B at the Σ9 (221)[1-10] symmetric tilt grain boundary in fcc Cu (interstitial, 1.3 solute atoms/nm²) was studied in DFT-r2SCAN, where its nearest-neighbour B–Cu spacing (minimum) equals 2.02 Å, its net Bader charge of the B solute atom equals -0.34 e and its grain boundary expansion relative to the clean boundary, measured along the boundary normal equals 0.06 Å.